- 4H-SiC(0001), with one OH on each top Si atom, ordered monolayer of the aminosilane C12H29NSi (O-H* + R-SiMe2(NMe2) → O-SiMe2R* + HNMe2, R = octyl), coverage 3.05 molecules nm⁻², 1 per surface cell: BEEF-vdW on rev-vdW-DF2 geometries (remark: not checked against measurements; on the hexagonally stacked one of this polytype's two terraces) energy change per molecule on reaction of the gas with the uncoated surface (negative if energy is released) -0.35 eV
- bare CoSi2(111), ending in a Si-Co-Si trilayer, ordered monolayer of the thiol C12H26S (R-SH → RS* + ½ H2, R = dodecyl), 4.1 molecules per nm², 2 per cell: rev-vdW-DF2 (remark: not checked against measurements) energy change per molecule on reaction of the gas with the uncoated surface (negative if energy is released) -2.28 eV, grafting energy per unit area from the vapour onto the ungrafted surface (negative = favourable) -9.3 eV/nm², surface work function prior to functionalisation 5.32 eV
- clean (100) facet of ZrN, ordered monolayer of the carboxylic acid C11H5F17O2 (R-COOH → RCOO* + ½ H2, R = 1H,1H,2H,2H-perfluorodecyl), coverage 3.82 molecules nm⁻², 2 per surface cell: BEEF-vdW on rev-vdW-DF2 geometries (remark: not checked against measurements) energy change per molecule on reaction of the gas with the uncoated surface (negative if energy is released) -3.57 eV, surface work function prior to functionalisation 2.70 eV
- bare GaN(10-10), ordered monolayer of the carboxylic acid C12H24O3 (R-COOH → RCOO* + H*, R = 11-hydroxyundecyl, H* on a surface anion), 4.06 molecules per nm², 2 per cell: r2SCAN+rVV10 on rev-vdW-DF2 geometries (remark: not checked against measurements) energy change per molecule on reaction of the gas with the uncoated surface (negative if energy is released) -4.27 eV
- bare α-Al2O3(1-102), ordered monolayer of the amine C4H11N (R-NH2 → RNH2*, R = butyl), 4.11 molecules per nm², 1 per cell: BEEF-vdW on rev-vdW-DF2 geometries (remark: not checked against measurements) energy change per molecule on reaction of the gas with the uncoated surface (negative if energy is released) -1.56 eV
- bare Au(111), ordered monolayer of the carboxylic acid C7H5F9O2 (R-COOH → RCOO* + ½ H2, R = 1H,1H,2H,2H-perfluorohexyl), 2.29 molecules per nm², 1 per cell: BEEF-vdW on rev-vdW-DF2 geometries (remark: not checked against measurements; without the herringbone reconstruction) energy change per molecule on reaction of the gas with the uncoated surface (negative if energy is released) 0.08 eV, surface work function prior to functionalisation 5.38 eV
- pristine Rh(111), ordered monolayer of the phosphonic acid C6H6F9O3P (R-PO(OH)2 → RPO3H* + ½ H2, R = 1H,1H,2H,2H-perfluorohexyl), coverage 3.22 molecules nm⁻², 2 per surface cell: BEEF-vdW on rev-vdW-DF2 geometries (remark: not checked against measurements) energy change per molecule on reaction of the gas with the uncoated surface (negative if energy is released) -1.35 eV, surface work function prior to functionalisation 5.37 eV
- pristine Ta(110), ordered monolayer of the sulfonic acid C12H26O3S (R-SO3H → RSO3* + ½ H2, R = dodecyl), coverage 4.35 molecules nm⁻², 1 per surface cell: r2SCAN+rVV10 on rev-vdW-DF2 geometries (remark: not checked against measurements) energy change per molecule on reaction of the gas with the uncoated surface (negative if energy is released) -3.61 eV, surface work function prior to functionalisation 5.01 eV
- pristine Cu(110), ordered monolayer of the thiol C4H10S (R-SH → RS* + ½ H2, R = butyl), coverage 4.46 molecules nm⁻², 2 per surface cell: rev-vdW-DF2 (remark: not checked against measurements; without the metal adatoms that real thiolates bind; a thicker slab binds a little more weakly) energy change per molecule on reaction of the gas with the uncoated surface (negative if energy is released) -1.79 eV, grafting energy per unit area from the vapour onto the ungrafted surface (negative = favourable) -8.0 eV/nm²
- bare Pt(111), ordered monolayer of the phosphonic acid C11H26NO3P (R-PO(OH)2 → RPO3H* + ½ H2, R = 11-aminoundecyl), 5 molecules per nm², 1 per cell: BEEF-vdW on rev-vdW-DF2 geometries (remark: not checked against measurements; includes a rearrangement of the surface) energy change per molecule on reaction of the gas with the uncoated surface (negative if energy is released) -0.85 eV
- bare Ru(0001), ordered monolayer of the carboxylic acid C19H38O2 (R-COOH → RCOO* + ½ H2, R = octadecyl), 4.54 molecules per nm², 2 per cell: optB88-vdW on rev-vdW-DF2 geometries (remark: not checked against measurements) energy change per molecule on reaction of the gas with the uncoated surface (negative if energy is released) -3.49 eV
- pristine Ni(111), ordered monolayer of the phosphonic acid C18H39O3P (R-PO(OH)2 → RPO3H* + ½ H2, R = octadecyl), coverage 3.21 molecules nm⁻², 1 per surface cell: optB88-vdW on rev-vdW-DF2 geometries (remark: not checked against measurements) energy change per molecule on reaction of the gas with the uncoated surface (negative if energy is released) -3.65 eV
- bare rutile SnO₂(110), ordered monolayer of the carboxylic acid C12H25NO2 (R-COOH → RCOO* + H*, R = 11-aminoundecyl, H* on a surface anion), coverage 3.11 molecules nm⁻², 2 per surface cell: rev-vdW-DF2 (remark: not checked against measurements; sensitive to the slab's thickness) energy change per molecule on reaction of the gas with the uncoated surface (negative if energy is released) -3.22 eV, grafting energy per unit area from the vapour onto the ungrafted surface (negative = favourable) -10.0 eV/nm²
- bare TiN(100), ordered monolayer of the carboxylic acid C7H5F9O2 (R-COOH → RCOO* + ½ H2, R = 1H,1H,2H,2H-perfluorohexyl), 2.8 molecules per nm², 1 per cell: BEEF-vdW on rev-vdW-DF2 geometries (remark: not checked against measurements) energy change per molecule on reaction of the gas with the uncoated surface (negative if energy is released) -2.47 eV, surface work function prior to functionalisation 3.15 eV
- clean (100) facet of MgO, ordered monolayer of the amine C6H7N (R-NH2 → RNH2*, R = phenyl), coverage 3.79 molecules nm⁻², 2 per surface cell: optB88-vdW on rev-vdW-DF2 geometries (remark: not checked against measurements) energy change per molecule on reaction of the gas with the uncoated surface (negative if energy is released) -1.12 eV
- bare WC(0001), ending in W, ordered monolayer of the carboxylic acid C19H38O2 (R-COOH → RCOO* + ½ H2, R = octadecyl), coverage 3.9 molecules nm⁻², 2 per surface cell: optB88-vdW on rev-vdW-DF2 geometries (remark: not checked against measurements; a carboxylate has bent over, and binds through its carbon too) energy change per molecule on reaction of the gas with the uncoated surface (negative if energy is released) -4.07 eV